Formula	Symmetry	Case	Functional	Remark	Result	measured
anatase-type SnO2	I41/amd	(001) surface, 5.2 Å film	DFT-PBEsol	doubtful: the k-mesh, or the interpolation on it, may be too coarse	work function 5.99 eV	SnO2 (P42/mnm): work function = 4.9 eV
intermetallic Nb2Ru3Co3	P-4m2	-	WC	-	density of states within about 0.4 eV of the Fermi energy 1.073 states/eV per atom	-